Simulation summary

(110) tetragonal Hf1 O4 W1 surface (space group I4_1md, No. 109), film 7.2 angstroms in thickness by DFT-HSE06 -> electron affinity 3.87 eV
(010) orthorhombic O3 Si1 Sr1 surface (space group Pna2_1, No. 33), film 11.3 angstroms in thickness by DFT-r2SCAN -> electron affinity 1.15 eV
V2SiN2S2 (space group P-6m2), (11-20) surface, 7.5 Å film by DFT (LDA) -> electron affinity 5.58 eV
BeTlCl3 (space group C2/m), (110) surface, 13.5 Å film by HSEsol -> electron affinity 2.33 eV
KAuBr3, (100) film, about 11 Å thick (on the ordered crystal's own axes), with I for the outermost Br by HISS -> electron affinity 5.13 eV
ZnVO3 (space group P-1), (001) surface, 5.0 Å film by DFT-PBEsol -> electron affinity 4.52 eV
(100) tetragonal Cd1 O5 Zn4 surface (space group I-4, No. 82), film 14.7 angstroms in thickness by WC -> electron affinity 5.07 eV
(010) monoclinic As3 B2 In2 Sb1 surface (space group Cm, No. 8), film 7.4 angstroms in thickness by HSEsol (remark: doubtful: this k-mesh is coarse for a metal) -> electron affinity 4.20 eV
(010) monoclinic Lu1 O2 surface (space group C2/m, No. 12), film 7.1 angstroms in thickness by optB88-vdW -> electron affinity 2.01 eV
(010) monoclinic S2 Sr1 surface (space group C2/c, No. 15), film 6.7 angstroms in thickness by DFT-HSE06 -> electron affinity 2.32 eV
(010) orthorhombic Pt1 S2 Sn1 Te2 surface (space group Imm2, No. 44), film 7.8 angstroms in thickness by DFT-r2SCAN -> electron affinity 4.92 eV
(11-20) trigonal Al3 In1 P2 Sb2 surface (space group P3m1, No. 156), film 6.3 angstroms in thickness by DFT-HSE06 -> electron affinity 4.28 eV
Mg2SeTe (space group I-42d), (110) surface, 4.4 Å film by DFT-HSE06 -> electron affinity 2.89 eV
(11-20) rhombohedral Al1 C1 O1 Y1 surface (space group R-3m, No. 166), film 3.4 angstroms in thickness by HSEsol -> electron affinity 1.89 eV
V2SnO6 (space group P-31m), (11-20) surface, 9.7 Å film by DFT-r2SCAN (remark: doubtful: the run may have ended in a false, metastable or unconverged electronic or spin state) -> electron affinity 5.62 eV
(110) cubic K1 Na1 Rb1 Sb1 surface (space group F-43m, No. 216), film 8.6 angstroms in thickness by TASK -> electron affinity 0.41 eV
rhombohedral Cr1 S2 (space group R3m, No. 160), two-dimensional structure, number of layers: 3 by LAK (remark: doubtful) -> electron affinity 5.20 eV
LaVO4 (space group I41/a), (001) surface, 5.9 Å film by DFT (LDA) -> electron affinity 3.80 eV
Cs1 S3 V1, thin film exposing the (100) face, thickness: approx. 10 Å, indexing: ordered cell, substitution: Se for outermost S by DFT-HSE06 -> electron affinity 3.84 eV
(10-10) hexagonal Ni1 O3 Sr1 surface (space group P6_3mc, No. 186), film 13.9 angstroms in thickness by DFT-PBEsol -> electron affinity 3.11 eV
(100) monoclinic As2 Be1 surface (space group P2_1/c, No. 14), film 8.4 angstroms in thickness by DFT-HSE06 -> electron affinity 3.68 eV
monoclinic Ag1 C1 N1 O1 (space group P2_1/m, No. 11), two-dimensional structure, number of layers: 3 by r²SCAN+D4 -> electron affinity 4.34 eV
rhombohedral Hf1 O6 Si1 Sn2 (space group R3, No. 146), two-dimensional structure, number of layers: 4 by DFT (LDA) (remark: doubtful) -> electron affinity 2.67 eV
As1 O3 Sb1, neutral V_Sb in a sheet, simulation box of 30 atoms by r²SCAN+D3(BJ)-ATM (remark: doubtful) -> electron affinity 5.75 eV
monoclinic S4 Sb6 Se2 Te3 (space group Cm, No. 8), two-dimensional structure, thickness 1 layer by HLE17 (remark: doubtful) -> electron affinity 5.34 eV
InAl3N4 (space group R3m), (11-20) surface, 4.8 Å film by DFT-r2SCAN -> electron affinity 3.92 eV
Sr3As2 (space group Immm), (010) surface, 11.9 Å film by DFT-PBEsol -> electron affinity 2.82 eV
(11-20) trigonal Cd1 Cl6 In1 Ti1 surface (space group P312, No. 149), film 9.9 angstroms in thickness by DFT-r2SCAN -> electron affinity 4.66 eV
(11-20) rhombohedral F6 Ir1 K1 surface (space group R-3m, No. 166), film 11.4 angstroms in thickness by DFT-HSE06 -> electron affinity 7.02 eV
(10-11) rhombohedral Cr1 Mg1 O3 surface (space group R-3, No. 148), film 8.2 angstroms in thickness by DFT-r2SCAN -> electron affinity 4.42 eV
(101) tetragonal Na1 O2 Tl1 surface (space group I4_1/amd, No. 141), film 8.5 angstroms in thickness by DFT (LDA) -> electron affinity 4.00 eV
Mo2 S10 W3, neutral W_Mo (site 1 of 2) in a sheet, simulation box of 30 atoms by BLYP -> electron affinity 3.66 eV